DFT results

- NbBr2Cl3 (space group P63/mmc, hexagonal): optB86b-vdW lattice energy U_L 85.2 kJ mol⁻¹